Crystal & Symmetry & Method & Remark & Formation energy [eV per atom] \\
\hline
LaAuZnAs2 (lanthanum gold zinc arsenide) & P3m1, No. 156 & rev-vdW-DF2 & doubtful: it includes the strain energy of another functional's geometry & -0.68 \\
Ti2Au2C (titanium gold carbide) & R-3m, No. 166 & PBEsol & - & -0.61 \\
CaLaO4 & Cm & AM05 & doubtful: it includes the strain energy of another functional's geometry & -2.42 \\
SrYGa4 intermetallic & I-4m2, No. 119 & PBEsol & - & -0.57 \\
La3Rh2CuIn3 intermetallic & P-62m, No. 189 & HSE06 & doubtful: it includes the strain energy of another functional's geometry & -0.76 \\
Ta2WGe3Si3 & C2, No. 5 & PET-MAD-S 1.6 (machine-learned potential) & - & -0.19 \\
MgAg4Al2 intermetallic & R-3m, No. 166 & r2SCAN & - & -0.04 \\
Bi5SbSe3Te6 & Cm, No. 8 & r²SCAN+D4 & doubtful: it includes the strain energy of another functional's geometry & -0.31 \\